Within HSE, ZrTa₂SiC₄ [P3m1, no. 156] is found to have a bulk modulus B of 191 GPa.
Within PET-MAD-S 1.6 (machine-learned potential), Rb₂NaBi [P6₃/mmc, no. 194] (in the K₂NaBi lattice) is found to have a bulk modulus B of 17 GPa.
Within r²SCAN, In5AsSb4 [I-4] is found to have a bulk modulus B of 45 GPa.
Within HSE, Sr2AuP [R3m] is found to have a bulk modulus B of 30 GPa.
Within BEEF-vdW, RbHSe (rubidium hydrogen selenide) [P2₁/m, no. 11] is found to have a bulk modulus B of 10 GPa.
TaVCo₄Mo₂ [P4̄m2, no. 115] was studied in PET-OMat-S (machine-learned potential), where its bulk modulus B equals 196 GPa.
Within GGA-PBEsol, La₆In₃PSe₂ [C2/m, no. 12] is found to have a bulk modulus B of 57 GPa.
Within r²SCAN, CePtSi [P6₃/mmc, no. 194] is found to have a bulk modulus B of 122 GPa.
AuZn2Ag [P4/mmm] was studied in r²SCAN, where its bulk modulus B equals 120 GPa.
Within MACE-MPA-0 (machine-learned potential), Ba3Nb2TiO9 [P-3m1] is found to have a bulk modulus B of 152 GPa.
NiCo₂ [Fd3̄m, no. 227] (in the RhCo₂ lattice) was studied in BEEF-vdW, where its bulk modulus B equals 129 GPa.
Ta₆O [C2/m, no. 12] was studied in r²SCAN, where its bulk modulus B equals 218 GPa.